Simulation summary

Q: What does PET-OMAD-S (machine-learned potential) give for TiMo2SiC4 (space group P3m1, no. 156) (remark: doubtful: it relaxed to a cell whose proportions differ from the given one's by over 8%)?
A: The formation energy from the elements is 0.19 eV/atom.

Task: estimate the PET-OMat-S (machine-learned potential) result for PdNb2Te6 (space group C2/m, no. 12) (remark: doubtful: it includes the strain energy of another functional's geometry).
Answer: formation energy from the elements -0.42 eV/atom

Task: estimate the PET-OMat-S (machine-learned potential) result for PbCdSn2Te2Se2 (space group Pmmm, no. 47).
Answer: formation energy from the elements -0.36 eV/atom

Q: What does mBEEF give for Bi2S3O12 (space group C2/c, no. 15) (remark: doubtful: it includes the strain energy of another functional's geometry)?
A: The formation energy from the elements is -1.58 eV/atom.
Measurements on Bi2S3O12 (phase not stated) find a formation enthalpy of -607.1 kcal/mol (298 K).

Q: What does HSE06 give for Ti4CrAlN2 (space group P-6m2, no. 187) (remark: doubtful: it includes the strain energy of another functional's geometry)?
A: The formation energy from the elements is -1.05 eV/atom.

Q: What does HSE06 give for LaNi2GeSb (space group P4/nmm, no. 129) (remark: doubtful: it includes the strain energy of another functional's geometry)?
A: The formation energy from the elements is -0.83 eV/atom.

Q: What does MACE-MPA-0 (machine-learned potential) give for ScMnFeB2 (space group I-4m2, no. 119)?
A: The formation energy from the elements is -0.51 eV/atom.

Q: What does PBEsol give for LiAlSiGeO6 (space group P2, no. 3)?
A: The formation energy from the elements is -2.51 eV/atom.

Task: estimate the rVV10 result for LiCrBr4 (space group P2/m, no. 10).
Answer: formation energy from the elements -1.30 eV/atom

Q: What does HSE06 give for Fe5CoPd2Pt2 (space group Pmm2, no. 25) (remark: doubtful: it includes the strain energy of another functional's geometry)?
A: The formation energy from the elements is -0.39 eV/atom.

Q: What does HSE06+D3(BJ) give for a freestanding sheet of Bi2Sb4SeTe8 (space group C2/m, no. 12) (1L) (remark: doubtful: it includes the strain energy of another functional's geometry)?
A: The formation energy from the elements is -0.06 eV/atom.

Q: What does SevenNet-l3i5 (machine-learned potential) give for Ti2TaCo3 (space group P4/mmm, no. 123)?
A: The formation energy from the elements is -0.32 eV/atom.

Q: What does r²SCAN+rVV10 give for Ni2AuAgSn4 (space group C2/m, no. 12)?
A: The formation energy from the elements is -0.15 eV/atom.

Task: estimate the r2SCAN result for KNaMoO2F4 (space group P4/nmm, no. 129).
Answer: formation energy from the elements -2.60 eV/atom

Task: estimate the HSE06 result for LaY2Ni2Au2 (space group P-1, no. 2).
Answer: formation energy from the elements -0.64 eV/atom

Task: estimate the LDA result for Ag3GaAl2 (space group Pmmn, no. 59) (remark: doubtful: it includes the strain energy of another functional's geometry).
Answer: formation energy from the elements -0.08 eV/atom